| Formula | Symmetry | System | Method | Remark | Result |
|---|---|---|---|---|---|
| wurtzite AlN with 25% Be and 25% Hf on the cation sublattice | - | unstressed, disorder represented by a single Al₂₄Be₁₂Hf₁₂N₄₈ quasirandom cell | r2SCAN+rVV10 | - | average AIM (Bader) charge of Hf 2.35 e |
| adsorbed CH₂OH → adsorbed HCHO + adsorbed H on θ-CuAl₂(101) with Al/Cu termination | - | - | harmonic transition-state theory on rev-vdW-DF2 | this method missed its lab check on barriers | log10(k1/s⁻¹), forward step, T = 200 °C 8.0; log10(k1/s⁻¹), forward step, T = 300 °C 8.8; log10(k1/s⁻¹), forward step, T = 400 °C 9.4; 300 °C reverse rate constant per site at unit coverages, log10(k/s⁻¹) 3.7 |
| cubic SrTiO3 (Pm-3m) with W on 6.25% of the Ti sites (1.0×10²¹ cm⁻³) | - | periodic array of neutral dopants, at the undoped r2SCAN lattice, no spin-orbit coupling | r²SCAN | not checked against measurements | VBM shift upon doping, with host-core alignment -0.112 eV; VBM spectral weight 98 %; projection of the VBM state onto W 0.0 %; EC(doped) − EC(undoped) with the host cores aligned -0.045 eV; spectral weight retained by the conduction band edge 82 %; tungsten character of the conduction band edge 16 % |
| an In vacancy near the interface of Al2O3 on As-terminated In0.5Ga0.5As(001) | - | 8.4 Å into the In0.5Ga0.5As from interface 2, the lower As-terminated (001) face of In0.5Ga0.5As against Al2O3, at a site bonded to 4 As | r²SCAN | one site in one model; the defect moves or rebonds away from this site; not converged with the cell's size; the same calculation in HSE06 missed its lab check | thermodynamic charge-state transition energy (+1/-2) from the valence band top of In₀.₅Ga₀.₅As 0.15 eV |
| amorphous indium gallium zinc oxide with an atomic ratio of In:Ga:Zn = 1:4:1 | - | O atom (bonded to 3 Ga at 1.84 to 1.89 Å), quenched, defect-free, sample ID 3 | HSE06 on r2SCAN geometries | such values missed their lab check; a learned potential made the glass | electric quadrupole coupling constant C_Q of the O-17 nucleus 6.02 MHz |
| monoclinic zirconium(IV) oxide | - | (Ti_Zr–Oᵢ) defect complex, charge +1, spin 1/2, about C1 symmetry, nucleus: Ti with 7 O at 1.87 to 2.35 Å, part of the defect, 2.98 Å from the atom with the most spin | DD-PBE0 on HSE06 geometries | not checked against measurements | ⁴⁷Ti quadrupolar coupling constant 16.3 MHz |
| MoN | Pnma | S trapped at a vacancy of N | r2SCAN+rVV10 on rescaled r2SCAN geometries | not checked against measurements; the small cell strains the interstitial, raising its energy | log₁₀(N_vac/N_host) for a trapped S fraction of 0.5 at T = 100 °C -60.0; log₁₀(N_vac/N_host) for a trapped S fraction of 0.5 at T = 400 °C -33.1; log₁₀(N_vac/N_host) for a trapped S fraction of 0.5 at T = 800 °C -20.6 |
| polar orthorhombic HfO₂ (space group Pca2_1) with 6.25% of the cations replaced by Y and 6.25% by Nb | - | (001) layer under equibiaxial strain of -2%, one Hf₂₈Y₂Nb₂O₆₄ special quasi-random cell, domain-wall-free polarization reversal through the tetragonal phase | GGA-PBEsol | not checked against measurements | ferroelectric switching barrier 63.6 meV per formula unit; relative energy of the reversed state (initial state = 0, dopants not redistributed) -3.5 meV per formula unit; half the switched polarization along c 60.1 μC cm⁻² |